{"formula": "elementary step CH3CH2CH3* → CH3CH2CH2* + H* on the Si-terminated (011) surface of IrSi (axes b < a < c)", "xc": "RPBE//rev-vdW-DF2", "remark": "the reactant is unbound in this method, so this means little", "activation barrier from the adsorbed reactant [eV]": 1.28}
{"formula": "BN", "sg": "F-43m", "case": "O on N's site, charge +1, no free-carrier scattering", "xc": "PBEsol (partly with r2SCAN force constants) + T-matrix and Boltzmann transport", "remark": "the same calculation in r2SCAN missed its lab check on dopants that give free carriers; the defect's scattering is probably a little low", "lattice thermal conductivity at 300 K (1e17 defects/cm³) [W/(m K)]": 868, "lattice thermal conductivity at 300 K (1e18 defects/cm³) [W/(m K)]": 866, "lattice thermal conductivity at 300 K (1e19 defects/cm³) [W/(m K)]": 845, "lattice thermal conductivity at 300 K (1e20 defects/cm³) [W/(m K)]": 708, "lattice thermal conductivity at 300 K (1e21 defects/cm³) [W/(m K)]": 420}
{"formula": "bare Ir(111) surface", "case": "ordered monolayer of the thiol C18H38S (R-SH → RS* + ½ H2, R = octadecyl)", "xc": "optB88-vdW on rev-vdW-DF2 geometries", "remark": "not checked against measurements; a thicker slab probably binds a little more strongly; a small difference, which magnifies errors", "reaction energy per added molecule (on going from 3.93 to 4.49 per nm², negative if favourable) [eV]": -3.2, "reaction energy per added molecule (on going from 4.49 to 5.24 per nm², negative if favourable) [eV]": -2.0}
{"formula": "TaCl5 adsorbed on a freestanding MoS2 monolayer with one S vacancy per 16 top-layer S sites", "case": "coverage 0.72 per nm², intact", "xc": "RPBE-D3//r2SCAN+rVV10", "remark": "not checked against measurements", "adsorption energy (negative if bound) [eV]": -0.62}
{"formula": "an isolated pair of neutral Al and Sc atoms", "case": "lowest electronic state found, the interaction energy over the bare nuclei's repulsion", "xc": "scalar-relativistic r2SCAN", "remark": "not checked against measurements", "screening function (1.6 Å apart)": 0.00246, "screening function (1.8 Å apart)": 0.00120, "screening function (2 Å apart)": 0.000277, "screening function (2.2 Å apart)": -0.000384, "screening function (2.4 Å apart)": -0.000768}
{"formula": "isolated slab with 5 metal-atom layers built from bulk P21/c HfO2 in the (-111) orientation", "case": "bare", "xc": "one-shot HSE06 on r2SCAN+rVV10 orbitals and geometries", "remark": "not checked against measurements; the k-mesh can miss a band edge", "ionisation energy (mean of both faces) [eV]": 7.60, "electron affinity (mean of both faces) [eV]": 2.16, "calculated band gap (counting any surface states) [eV]": 5.44}
{"formula": "Cl substituting for Si at the tetragonal MoSi2(110)/Ta-terminated WC-type TaN(0001) coincidence interface", "case": "one solute atom per 0.71 nm², matched at 4:9 surface cells, rotated by 0.1°, TaN strained by 2.8% and 2.5%", "xc": "r²SCAN", "remark": "not checked against measurements; an idealized interface, with no sites tried inside the TaN", "segregation energy from a substitutional site in bulk MoSi2 (negative if bound) (most stable site) [eV]": -1.44}
{"formula": "gas-phase silylation Ni(CH2CHCH2)Cp + Si2H6 → Ni(SiH3)Cp + SiH3CH2CHCH2", "xc": "PW6B95-D3(BJ)//ωB97X-D3(BJ)", "remark": "not checked against measurements", "reaction enthalpy at 298 K [kJ/mol]": 66.9}
{"formula": "diamond(111), with one H on each top C atom", "case": "reaction C-H* + SiMe3(NMe2) → C-SiMe3* + HNMe2 (ligand exchange on a hydrogen-ended surface), 0.88 nm² cell", "xc": "r2SCAN+rVV10", "remark": "a structure isn't fully relaxed", "Bader charge of the reacting C atom at the transition state [e]": -0.17, "Bader charge of the reacting H atom at the transition state [e]": 0.40, "Bader charge of the reacting Si atom at the transition state [e]": 2.32, "Bader charge of the reacting N atom at the transition state [e]": -1.14}
{"formula": "amorphous WO3 with 4.1 OH per nm² (a model of tungsten's native oxide)", "case": "reaction C2H3O2* + H* → AcOH at a full inhibitor layer of acetic acid (bound by AcOH + OH* → C2H3O2* + H2O; 3.4 per nm²), 1.46 nm² cell", "xc": "optB88-vdW//r2SCAN+rVV10", "remark": "r2SCAN+rVV10 missed its lab check on layers' densities and losses; a higher saddle may lie on the way; one patch of a glass that a learned potential made", "activation barrier [eV]": 0.77}
{"formula": "Ir(111) (A1)/RhAl(110) (CsCl prototype) heterojunction", "case": "listed from the bottom up, matched at 15:8 surface cells, strained by up to 1.6%, close-packed rows parallel", "xc": "PBEsol + Landauer transport", "remark": "the same calculation in r2SCAN missed its lab check on sharp joins of pure metals; an idealized interface", "specific resistance [fΩ m²]": 2.31, "mean electron reflection probability (incident from the lower Ir) [%]": 85.7, "mean electron reflection probability (incident from the upper RhAl) [%]": 38.2, "Landauer conductance per area [×10¹⁵ S/m²]": 0.2686}
{"formula": "bare RuAl (110) substrate", "case": "Sn atom (bonded to 3 Cl, and to Ru of the surface) of intact adsorbed SnCl4, coverage 1.00 per nm²", "xc": "r2SCAN on r2SCAN+rVV10 geometries", "remark": "partly dissociated, with a bond stretched by over 18%; at best metastable, as a reacted form is lower", "Bader charge of Sn (ground state) [e]": 1.31, "Bader charge of Sn (with the core hole, counting its charge) [e]": 1.31, "adsorbate's gain of Bader electrons with the core hole (which overstates the charge transfer)": 0.89}
{"formula": "gaseous SiMe(vinyl)", "case": "name: methyl(vinyl)silicon", "xc": "B2GP-PLYP-D3(BJ)//ωB97X-D3(BJ)", "remark": "not checked against measurements", "vertical ionization energy [eV]": 8.08, "adiabatic ionization energy [eV]": 7.59, "vertical electron affinity [eV]": 0.47, "adiabatic electron affinity [eV]": 0.68, "anion vertical detachment energy [eV]": 0.79}
{"formula": "wurtzite AlN alloyed with Li and V at 4.17% and 4.17% of the cation sites, respectively", "case": "stress-free, one quasi-random Al44Li2V2N48 cell", "xc": "GGA-PBEsol", "remark": "not checked against measurements", "lattice constant a [Å]": 3.124, "lattice constant c [Å]": 4.976}
{"formula": "SrTiO3/LaAlO3 superlattice (perovskite structure, (110) orientation)", "case": "3 and 1 cation planes in turn, stress-free, space group Pmma, pseudocubic axes a ≤ b, single domain at 0 K and fixed strain", "xc": "r2SCAN+rVV10 with PBEsol's Born charges and ε∞", "remark": "this method missed its lab check; omits the quantum motion that keeps real SrTiO3 non-polar", "lowest principal static permittivity": 71.4, "middle principal static permittivity": 91.2, "highest principal static permittivity": 153}
{"formula": "amorphous phase of In-Ga-Zn-O with 2:1:1 cation stoichiometry", "case": "O atom (neighbours Zn at 1.93 Å (which has 4 O), In at 2.13 Å (5 O), In at 2.22 Å (6 O), In at 2.61 Å (5 O); 2.62 Å from the defect) at an O vacancy (charge +1; the missing O was bonded to 2 In and 2 Zn; nearest metals Zn at 1.8 Å, Zn at 1.9 Å, In at 2.0 Å, In at 2.4 Å and Ga at 3.7 Å)", "xc": "r²SCAN", "remark": "a learned potential made the glass; it may ionize in a larger cell; this form is never the stable one in HSE06", "net s spin on the atom (in its PAW sphere) [electrons]": 0.010, "net p spin on the atom (in its PAW sphere) [electrons]": 0.058}